Simulation summary

the transition state at which SiH$_{2}$Cl$_{2}$ silylates Hf(N(CH$_{3}$)$_{2}$)4 in the gas phase, yielding Hf(N(CH$_{3}$)$_{2}$)3(SiHCl$_{2}$) + HN(CH$_{3}$)$_{2}$ (singlet path, step 2 of 2) was studied in ωB97X-D3(BJ), where its hydrogen–nitrogen distance for the bond that the reaction forms equals 1.02 angstrom and its Mayer bond order for the hydrogen–nitrogen bond established in the course of the reaction equals 0.90.

the product complex of the gas-phase protolysis Ti(N(CH3)2)4 + (CH3)3CNH2 → Ti((CH3)3CNH)(N(CH3)2)3 + HN(CH3)2 (singlet) was studied in ωB97X-D3(BJ), where its hydrogen–nitrogen distance for the bond that the reaction forms equals 1.01 angstrom and its Mayer bond order for the hydrogen–nitrogen bond established in the course of the reaction equals 0.94.

the reactant complex of the gas-phase protolysis W((CH3)3CN)2(N(CH3)2)2 + N2H4 → W((CH3)3CN)2(N(CH3)2)(NH2NH) + HN(CH3)2 (singlet) was studied in ωB97X-D3(BJ), where its hydrogen–nitrogen distance for the bond that the reaction forms equals 2.56 angstrom and its Mayer bond order for the hydrogen–nitrogen bond established in the course of the reaction equals 0.00.